At the r²SCAN+U level, pauflerite (oxovanadium(IV) sulfate) shows a maximum local magnetic moment of 0.74 μB, a saturation magnetization of 0.00 T and a FM stabilisation energy against the most favourable competing order of -3 meV per magnetic atom.
At the DFT (r2SCAN) level, TiTa3Nb2 (Cmmm) shows a maximum local magnetic moment of 0.67 μB, a saturation magnetization of 0.00 T, a spin polarization ratio at the Fermi energy (absolute value) of 0.00 % and a FM stabilisation energy against the most favourable competing order of -12 meV per magnetic atom.
At the r²SCAN+U level, tetragonal Ba24Mn7NbO40 (barium manganese niobium oxide) (I-4m2) (remark: the magnetic order is undecided) shows a maximum local magnetic moment of 2.80 μB, a saturation magnetization of 0.04 T, a spin polarization ratio at the Fermi energy (absolute value) of 100 % and a FM stabilisation energy against the most favourable competing order of -2 meV per magnetic atom.
According to DFT (r2SCAN), hexagonal Fe3InGe2 (iron indium germanide) (P6/mmm) has a maximum local magnetic moment of 2.34 μB, a saturation magnetization of 0.00 T, a spin polarization ratio at the Fermi energy (absolute value) of 0.00 % and a FM stabilisation energy against the most favourable competing order of -42 meV per magnetic atom.
At the DFT (r2SCAN) level, Cu2ScO4 (C2/c) shows a maximum local magnetic moment of 0.56 μB, a saturation magnetization of 0.00 T and a FM stabilisation energy against the most favourable competing order of -7 meV per magnetic atom.
According to HSEsol, triclinic Sc7NbMo12O48 (scandium niobium molybdenum oxide) (P1) (remark: the magnetic order is undecided) has a maximum local magnetic moment of 0.63 μB and a saturation magnetization of 0.02 T.
At the DFT (r2SCAN) level, hexagonal Tc3Fe2Si3 (technetium iron silicide) (P63/mcm) shows a maximum local magnetic moment of 2.19 μB, a saturation magnetization of 0.00 T, a spin polarization ratio at the Fermi energy (absolute value) of 0.00 % and a FM stabilisation energy against the most favourable competing order of -130 meV per magnetic atom.
At the DFT (r2SCAN) level, orthorhombic FeCo2B (iron cobalt boride) (Pnma) shows a maximum local magnetic moment of 2.79 μB, a saturation magnetization of 1.70 T and a spin polarization ratio at the Fermi energy (absolute value) of 55 %.
At the r²SCAN+rVV10 level, Mo31SiS64 (P-6m2) shows a maximum local magnetic moment of 0.25 μB, a saturation magnetization of 0.00 T and a FM stabilisation energy against the most favourable competing order of -3 meV per magnetic atom.
According to DFT (r2SCAN), tetragonal Ni8Ir intermetallic (I4/mmm) has a maximum local magnetic moment of 0.90 μB, a saturation magnetization of 0.85 T, a spin polarization ratio at the Fermi energy (absolute value) of 69 % and a FM stabilisation energy against the most favourable competing order of 80 meV per magnetic atom.
According to DFT (r2SCAN), MnCo7 (Fm-3m) has a maximum local magnetic moment of 3.31 μB, a saturation magnetization of 2.07 T, a spin polarization ratio at the Fermi energy (absolute value) of 57 % and a FM stabilisation energy against the most favourable competing order of 123 meV per magnetic atom.
At the DFT (r2SCAN) level, trigonal Fe7GaAl4 intermetallic (P-3m1) shows a maximum local magnetic moment of 2.63 μB, a saturation magnetization of 1.29 T, a spin polarization ratio at the Fermi energy (absolute value) of 52 % and a FM stabilisation energy against the most favourable competing order of 23 meV per magnetic atom.
According to DFT (r2SCAN), tetragonal NiZr12Sn3O32 (nickel zirconium tin oxide) (I-42m) has a maximum local magnetic moment of 2.05 μB, a saturation magnetization of 0.00 T and a FM stabilisation energy against the most favourable competing order of -1 meV per magnetic atom.
According to DFT (r2SCAN), ZrFeSi2 (Cmce) has a maximum local magnetic moment of 1.96 μB, a saturation magnetization of 0.01 T, a spin polarization ratio at the Fermi energy (absolute value) of 0.00 % and a FM stabilisation energy against the most favourable competing order of -8 meV per magnetic atom.
At the DFT (r2SCAN) level, orthorhombic TiFeB3 (titanium iron boride) (Cmcm) shows a maximum local magnetic moment of 2.15 μB, a saturation magnetization of 0.00 T, a spin polarization ratio at the Fermi energy (absolute value) of 0.00 % and a FM stabilisation energy against the most favourable competing order of -50 meV per magnetic atom.
At the DFT (r2SCAN) level, orthorhombic PuOsSi (plutonium osmium silicide) (Pnma) shows a maximum local magnetic moment of 4.52 μB, a saturation magnetization of 0.00 T, a spin polarization ratio at the Fermi energy (absolute value) of 0.00 % and a FM stabilisation energy against the most favourable competing order of -15 meV per magnetic atom.